{"formula": "O in place of one Ni atom in the top plane of the ferromagnetic Ni(100) surface", "case": "O relaxes off the site", "xc": "rev-vdW-DF2", "vertical position of O above the clean surface's outermost atoms [Å]": 0.90, "shift of O from its lattice site [Å]": 2.16, "O–Ni nearest-neighbour distance [Å]": 1.83, "Bader effective charge of O [e]": -0.86, "change in the slab's magnetic moment [μB]": -0.7, "largest shift in a host atom's position [Å]": 0.15}
{"formula": "two-atom system of uncharged Sc and Te in free space", "case": "lowest electronic state found", "xc": "scalar-relativistic r2SCAN", "E_HOMO at R = 0.6 Å [eV]": -3.35, "E_HOMO at R = 0.7 Å [eV]": -3.56, "E_HOMO at R = 0.8 Å [eV]": -3.99, "E_HOMO at R = 0.9 Å [eV]": -4.99, "E_HOMO at R = 1 Å [eV]": -3.65, "E_HOMO at R = 1.1 Å [eV]": -3.72}
{"formula": "interstitial H near the interface of amorphous HfO2 on amorphous InGa3Zn2O8", "case": "4.9 Å into the amorphous InGa3Zn2O8 from interface 1, bonded to 1 O at charge +1, bonded to 1 Ga + 1 Zn at charge -1", "xc": "DFT (r2SCAN)", "remark": "one site in one model; a charge may be bound only by the small cell; its depth differs with its charge; the same calculation in HSE06 missed its lab check", "defect effective U parameter centered on charge state 0 [eV]": -4.01}
{"formula": "O vacancy in the vicinity of the a-In3GaZn2O8/a-Al2O3 interface", "case": "1.7 Å into the amorphous In3GaZn2O8 from interface 2, total charge 0, reaction: the O vacancy + H2 → 2 H on its cations", "xc": "DFT (r2SCAN)", "remark": "one path at one site in one model; an end point may not be fully relaxed; not checked against measurements", "initial-state energy relative to the isolated neutral site and gas-phase H2 [eV]": 0.51, "apparent reaction barrier measured from the isolated neutral site and gaseous H2 [eV]": 1.62, "FS energy referenced to the separated reactants, neutral site and gas-phase H2 [eV]": 0.48}